Al$_{6}$Pd$_{5}$Ir [Immm] by r²SCAN → 400–700 nm absorption cross section per volume of a sphere in water in the small-particle limit 32 μm²/μm³, 700–1350 nm absorption cross section per volume of a sphere in water in the small-particle limit 2.3 μm²/μm³
PtNiTe$_{2}$ [R3m] by r2SCAN+rVV10 → 400–700 nm absorption cross section per volume of a sphere in water in the small-particle limit 22 μm²/μm³, 700–1350 nm absorption cross section per volume of a sphere in water in the small-particle limit 4.6 μm²/μm³
AuCu$_{4}$Ho [F$\bar{4}$3m] by r²SCAN → 400–700 nm absorption cross section per volume of a sphere in water in the small-particle limit 16 μm²/μm³, 700–1350 nm absorption cross section per volume of a sphere in water in the small-particle limit 9.1 μm²/μm³
Sr2LaZn2As4 [C2/m] by r2SCAN+rVV10 → 400–700 nm absorption cross section per volume of a sphere in water in the small-particle limit 6.2 μm²/μm³, 700–1350 nm absorption cross section per volume of a sphere in water in the small-particle limit 2.5 μm²/μm³
Al$_{2}$Pd$_{2}$MgLi [P$\bar{3}$m1] by r²SCAN → 400–700 nm absorption cross section per volume of a sphere in water in the small-particle limit 25 μm²/μm³, 700–1350 nm absorption cross section per volume of a sphere in water in the small-particle limit 4.1 μm²/μm³
NbSnS$_{2}$ [P$\bar{6}$m2] by r²SCAN → 400–700 nm absorption cross section per volume of a sphere in water in the small-particle limit 12 μm²/μm³, 700–1350 nm absorption cross section per volume of a sphere in water in the small-particle limit 5.3 μm²/μm³
Hf2Ru5B2Sb [P4/mbm] by r²SCAN → 400–700 nm absorption cross section per volume of a sphere in water in the small-particle limit 7.5 μm²/μm³, 700–1350 nm absorption cross section per volume of a sphere in water in the small-particle limit 3.0 μm²/μm³
Bi$_{2}$Ba$_{3}$Sb$_{4}$ [C2/m] by r2SCAN+rVV10 → 400–700 nm absorption cross section per volume of a sphere in water in the small-particle limit 14 μm²/μm³, 700–1350 nm absorption cross section per volume of a sphere in water in the small-particle limit 5.5 μm²/μm³
Ir$_{7}$Nb [Fm$\bar{3}$m] by r²SCAN → 400–700 nm absorption cross section per volume of a sphere in water in the small-particle limit 7.7 μm²/μm³, 700–1350 nm absorption cross section per volume of a sphere in water in the small-particle limit 2.7 μm²/μm³
AlGaAu [P4$_{2}$/mmc] by r²SCAN → 400–700 nm absorption cross section per volume of a sphere in water in the small-particle limit 17 μm²/μm³, 700–1350 nm absorption cross section per volume of a sphere in water in the small-particle limit 4.4 μm²/μm³
Co$_{2}$LaPN [Cmcm] by r²SCAN → 400–700 nm absorption cross section per volume of a sphere in water in the small-particle limit 19 μm²/μm³, 700–1350 nm absorption cross section per volume of a sphere in water in the small-particle limit 6.9 μm²/μm³
PtCu4Zn5 [P4/mmm] by r²SCAN → 400–700 nm absorption cross section per volume of a sphere in water in the small-particle limit 27 μm²/μm³, 700–1350 nm absorption cross section per volume of a sphere in water in the small-particle limit 1.8 μm²/μm³
TaPd9Zn2 [P4/mmm] by r²SCAN → 400–700 nm absorption cross section per volume of a sphere in water in the small-particle limit 12 μm²/μm³, 700–1350 nm absorption cross section per volume of a sphere in water in the small-particle limit 4.1 μm²/μm³
Ca2Rh3Ir [P63/mmc] by r²SCAN → 400–700 nm absorption cross section per volume of a sphere in water in the small-particle limit 15 μm²/μm³, 700–1350 nm absorption cross section per volume of a sphere in water in the small-particle limit 4.0 μm²/μm³
Ag$_{2}$RhY$_{3}$ [P$\bar{3}$m1] by r²SCAN → 400–700 nm absorption cross section per volume of a sphere in water in the small-particle limit 27 μm²/μm³, 700–1350 nm absorption cross section per volume of a sphere in water in the small-particle limit 8.0 μm²/μm³
D022 TaAl3 [I4/mmm] by r²SCAN → 400–700 nm absorption cross section per volume of a sphere in water in the small-particle limit 5.5 μm²/μm³, 700–1350 nm absorption cross section per volume of a sphere in water in the small-particle limit 1.9 μm²/μm³
Pt$_{7}$La$_{2}$ [R$\bar{3}$m] by r²SCAN → 400–700 nm absorption cross section per volume of a sphere in water in the small-particle limit 13 μm²/μm³, 700–1350 nm absorption cross section per volume of a sphere in water in the small-particle limit 4.1 μm²/μm³
Sn$_{2}$Al$_{3}$PdY$_{3}$ [P$\bar{6}$2m] by r²SCAN → 400–700 nm absorption cross section per volume of a sphere in water in the small-particle limit 12 μm²/μm³, 700–1350 nm absorption cross section per volume of a sphere in water in the small-particle limit 4.6 μm²/μm³
RuZrSi [P$\bar{6}$2m] by r²SCAN → 400–700 nm absorption cross section per volume of a sphere in water in the small-particle limit 10 μm²/μm³, 700–1350 nm absorption cross section per volume of a sphere in water in the small-particle limit 4.6 μm²/μm³
MoNb$_{4}$Ta$_{2}$ [P$\bar{1}$] by r²SCAN → 400–700 nm absorption cross section per volume of a sphere in water in the small-particle limit 13 μm²/μm³, 700–1350 nm absorption cross section per volume of a sphere in water in the small-particle limit 4.5 μm²/μm³
Sn$_{6}$NiCa$_{2}$ [Amm2] by r²SCAN → 400–700 nm absorption cross section per volume of a sphere in water in the small-particle limit 18 μm²/μm³, 700–1350 nm absorption cross section per volume of a sphere in water in the small-particle limit 4.7 μm²/μm³
Y6Ag5Au [Cmmm] by r²SCAN → 400–700 nm absorption cross section per volume of a sphere in water in the small-particle limit 34 μm²/μm³, 700–1350 nm absorption cross section per volume of a sphere in water in the small-particle limit 7.2 μm²/μm³
Ag$_{2}$Pt$_{15}$La$_{2}$ [R$\bar{3}$m] by r²SCAN → 400–700 nm absorption cross section per volume of a sphere in water in the small-particle limit 14 μm²/μm³, 700–1350 nm absorption cross section per volume of a sphere in water in the small-particle limit 4.3 μm²/μm³
HgCo$_{2}$Gd$_{2}$ [Cmmm] by r²SCAN → 400–700 nm absorption cross section per volume of a sphere in water in the small-particle limit 18 μm²/μm³, 700–1350 nm absorption cross section per volume of a sphere in water in the small-particle limit 6.6 μm²/μm³
In$_{3}$RuY$_{3}$Si$_{2}$ [P$\bar{6}$2m] by r²SCAN → 400–700 nm absorption cross section per volume of a sphere in water in the small-particle limit 9.4 μm²/μm³, 700–1350 nm absorption cross section per volume of a sphere in water in the small-particle limit 3.9 μm²/μm³
MnNi2Rh [P4/mmm] by r²SCAN → 400–700 nm absorption cross section per volume of a sphere in water in the small-particle limit 11 μm²/μm³, 700–1350 nm absorption cross section per volume of a sphere in water in the small-particle limit 4.1 μm²/μm³
SnFe$_{3}$ [I4/mmm] by r²SCAN → 400–700 nm absorption cross section per volume of a sphere in water in the small-particle limit 18 μm²/μm³, 700–1350 nm absorption cross section per volume of a sphere in water in the small-particle limit 6.3 μm²/μm³
ScTe$_{2}$ [Immm] by r2SCAN+rVV10 → 400–700 nm absorption cross section per volume of a sphere in water in the small-particle limit 11 μm²/μm³, 700–1350 nm absorption cross section per volume of a sphere in water in the small-particle limit 5.6 μm²/μm³
Pd$_{2}$ZrSc [P4/mmm] by r²SCAN → 400–700 nm absorption cross section per volume of a sphere in water in the small-particle limit 29 μm²/μm³, 700–1350 nm absorption cross section per volume of a sphere in water in the small-particle limit 4.8 μm²/μm³
ordered Y$_{3}$CSe$_{1.5}$S$_{0.5}$ [C2/m] by r²SCAN → 400–700 nm absorption cross section per volume of a sphere in water in the small-particle limit 12 μm²/μm³, 700–1350 nm absorption cross section per volume of a sphere in water in the small-particle limit 15 μm²/μm³
Ir$_{3}$Ni [P4/mmm] by r²SCAN → 400–700 nm absorption cross section per volume of a sphere in water in the small-particle limit 8.0 μm²/μm³, 700–1350 nm absorption cross section per volume of a sphere in water in the small-particle limit 1.9 μm²/μm³
Ti2RhPdCu2Al2 [P-4m2] by r²SCAN → 400–700 nm absorption cross section per volume of a sphere in water in the small-particle limit 14 μm²/μm³, 700–1350 nm absorption cross section per volume of a sphere in water in the small-particle limit 4.4 μm²/μm³